optB88-vdW gives SbTaY in P4/nmm an atomic volume of 23.2 Å^3/atom.
DFT-r2SCAN predicts that AlIn₂Ir₂ in C2/m has a density of states within about 0.4 eV of the Fermi energy of 0.312 states/eV per atom and a frequency of the highest optical mode at Γ in the computed cell of 428.6 cm⁻¹.